Q: What does HSE12 give for GeIrMg (100) (space group P4/nmm, No. 129) (8.2 Å slab) (remark: doubtful: it includes the strain energy of another functional's geometry)?
A: The E_surf is 1.42 J/m2.

Q: What does DFT (r2SCAN) give for LaMgNi2P2 (11-20) (space group P-3m1, No. 164) (4.0 Å slab)?
A: The E_surf is 1.13 J/m2.

Task: estimate the hybrid DFT (HSE06) result for GeSi5VW2 (010) (space group Fmm2, No. 42) (13.6 Å slab) (remark: doubtful: it includes the strain energy of another functional's geometry).
Answer: E_surf 2.67 J/m2

Task: estimate the HSE03 result for Cu2GaTi (110) (space group Fm-3m, No. 225) (6.3 Å slab) (remark: doubtful: it includes the strain energy of another functional's geometry).
Answer: E_surf 1.75 J/m2

Task: estimate the WC result for Ag4BaSb2 (100) (space group P4_2/mnm, No. 136) (12.7 Å slab).
Answer: E_surf 0.73 J/m2

Task: estimate the PET-OMAD-S+D3(BJ) (machine-learned potential) result for Hg2Te5Zn3 (100) (space group I-4m2, No. 119) (8.8 Å slab).
Answer: E_surf 0.48 J/m2

Q: What does r²SCAN+SOC give for the (11-20) surface of BaPdZnAl (space group R3m) (4.4 Å film)?
A: The E_surf is 0.87 J/m2.

Q: What does LDA (VWN) give for NbPd2 (110) (space group I4/mmm, No. 139) (11.8 Å slab) (remark: doubtful: it includes the strain energy of another functional's geometry)?
A: The E_surf is 2.06 J/m2.

Q: What does DFT (r2SCAN) give for the (100) surface of LuAgTe2 (space group P-421m) (6.9 Å film)?
A: The E_surf is 0.38 J/m2.

Q: What does optPBE-vdW give for Al2FeMn (110) (space group Fm-3m, No. 225) (6.1 Å slab)?
A: The E_surf is 1.88 J/m2.

Task: estimate the DFT (r2SCAN) result for Nb5S4 (101) (space group I4/m, No. 87) (12.5 Å slab).
Answer: E_surf 1.47 J/m2

Task: estimate the HISS result for the (110) surface of MgRuCoSi (space group F-43m) (10.3 Å film) (remark: doubtful: it includes the strain energy of another functional's geometry).
Answer: E_surf 2.16 J/m2

Task: estimate the DFT (PBEsol) result for the (001) surface of KAu3Sn3 (space group Pmmn) (9.3 Å film).
Answer: E_surf 0.61 J/m2

Task: estimate the hybrid DFT (HSE06) result for the (11-20) surface of CoCu2Al (space group R3m) (6.5 Å film) (remark: doubtful: it includes the strain energy of another functional's geometry).
Answer: E_surf 1.40 J/m2

Task: estimate the mBEEF result for Al5Cu4Ni (101) (space group P4/mmm, No. 123) (5.8 Å slab) (remark: doubtful: it includes the strain energy of another functional's geometry).
Answer: E_surf 1.66 J/m2

Q: What does hybrid DFT (HSE06) give for RhRu4Ti5 (101) (space group P4/mmm, No. 123) (12.0 Å slab) (remark: doubtful: it includes the strain energy of another functional's geometry)?
A: The E_surf is 3.00 J/m2.

Q: What does DFT (PBEsol) give for Ge2HfRh3 (10-10) (space group P6_3/mmc, No. 194) (11.0 Å slab)?
A: The E_surf is 2.05 J/m2.

Task: estimate the hybrid DFT (HSE06) result for Ga3Zr5 (101) (space group I4/mcm, No. 140) (4.8 Å slab) (remark: doubtful: it includes the strain energy of another functional's geometry).
Answer: E_surf 1.70 J/m2

Q: What does HSEsol give for As2CaCu2 (100) (space group P4/nmm, No. 129) (4.1 Å slab) (remark: doubtful: it includes the strain energy of another functional's geometry)?
A: The E_surf is 0.83 J/m2.

Task: estimate the hybrid DFT (HSE06) result for the (010) surface of Mn2ZrWO8 (space group Cmmm) (3.5 Å film) (remark: not the ground state).
Answer: E_surf 0.42 J/m2

Q: What does vdW-DF3-opt1 give for Ba3O6Y2 (101) (space group I4/mmm, No. 139) (12.8 Å slab) (remark: doubtful: it includes the strain energy of another functional's geometry)?
A: The E_surf is 0.75 J/m2.

Q: What does DFT (PBEsol) give for the (100) surface of BaAuIn3 (space group I4mm) (7.1 Å film)?
A: The E_surf is 0.73 J/m2.

Task: estimate the DFT (r2SCAN) result for AuCa2N (110) (space group Cmcm, No. 63) (6.8 Å slab).
Answer: E_surf 1.11 J/m2

Task: estimate the DFT (r2SCAN) result for LaOPZn (101) (space group P4/nmm, No. 129) (3.6 Å slab).
Answer: E_surf 0.75 J/m2